Simulation summary

SnGe$_3$Se$_3$Te (space group No. 38), under biaxial strain of -1% in the (100) plane
functional: r2SCAN
volume: 24.8 Å³ per atom

C$_4$H$_9$PO$_4$Se (space group No. 7)
functional: r2SCAN+D3(BJ)
volume: 11.0 Å³ per atom

IrN2 (space group P21/c)
functional: r2SCAN
volume: 9.3 Å³ per atom

SrIn2CdCl6 (space group R3)
functional: PET-OMAD-S (machine-learned potential)
volume: 29.7 Å³ per atom

MgCuPI (space group No. 25)
functional: PBEsol
volume: 25.0 Å³ per atom

GaAlSe$_3$ (space group No. 36)
functional: BEEF-vdW
remark: doubtful: it relaxed to a cell whose proportions differ from the given one's by over 8%
volume: 26.2 Å³ per atom

Sr$_2$Au$_6$In (space group No. 225)
functional: r2SCAN-L
volume: 24.5 Å³ per atom

CsHgZnSe2 (space group Cmme)
functional: r2SCAN
volume: 32.8 Å³ per atom